Calculated properties

## SiO2(101) (α-cristobalite, 4.9 single silanols/nm²), band of the skeletal bend at CH bonded to two C and Ru (mixed with the antisymmetric Ru-C stretch of CH bonded to two C and Ru; one mode per cell) at the reacting site after the step O-H* + Ru(EtCp)(dmpd) → O-Ru(EtCp)* + Hdmpd (dmpd = 2,4-dimethylpentadienyl), in-plane cell area of 1.6 nm²
PBEsol results
remark: not checked against measurements; the product may have lower forms
infrared intensity (per cell, field normal to the surface): 3.0 km/mol

## (110) surface of silicon covered by hydrogen atoms, band of the Si-H stretch of SiH bonded to Ge and two Si (2 modes per cell) at the reacting site before the step H* + H* → H2(g) (at two bonded surface atoms (Si-H and Ge-H)), in-plane cell area of 1.3 nm²
r2SCAN+rVV10 results
remark: not checked against measurements; this method's intensities are noisy on Si and Ge, and weak ones by twofold or more
infrared intensity (per cell, field normal to the surface): 24 km/mol

## β-Si3N4(0001) with 6.0 NH2/nm² and 6.0 NH/nm², band of the Mo-C stretch of C bonded to Mo and O (the lower in wavenumber of 2 such; one mode per cell) at the reacting site after the step Mo(CO)6 → Mo(CO)5* + CO, in-plane cell area of 1.5 nm²
PBEsol results
remark: not checked against measurements; the product may have lower forms
infrared intensity (per cell, field normal to the surface): 1.1 km/mol

## hydroxylated α-Al2O3(0001) (15.3 bridging OH/nm²), band of the O-H stretch of hydrogen-bonded OH bonded to two Al (the lower in wavenumber of 2 such; one mode per cell) at the reacting site after the step O-H* + Hf(MeCp)2Me(OMe) → O-Hf(MeCp)2(OMe)* + CH4, in-plane cell area of 1.4 nm²
rev-vdW-DF2 results
remark: not checked against measurements; the product may have lower forms
infrared intensity (per cell, field normal to the surface): 220 km/mol